SnSi5 (C2/m), (100) in-plane biaxial strain of +3%
functional: LDA
maximum first-shell Si–neighbour separation r_max: 2.595 Å
out-of-plane strain ε⊥ for the (100) orientation: -1.393 %

LaYRu6Si4 (Pmmm), (010) in-plane biaxial strain of -2%
functional: PBEsol
maximum first-shell Si–neighbour separation r_max: 2.406 Å
out-of-plane strain ε⊥ for the (010) orientation: 1.896 %

Ge3Si3N8 (Cc), (001) in-plane biaxial strain of -0.75%
functional: PBE
maximum first-shell Si–neighbour separation r_max: 1.774 Å
out-of-plane strain ε⊥ for the (001) orientation: 0.458 %

IrPdNi2Si2Ge2 (Pm), -1.5% biaxial strain in the (001) plane
functional: PBEsol
maximum first-shell Si–neighbour separation r_max: 2.698 Å
out-of-plane strain ε⊥ for the (001) orientation: 1.632 %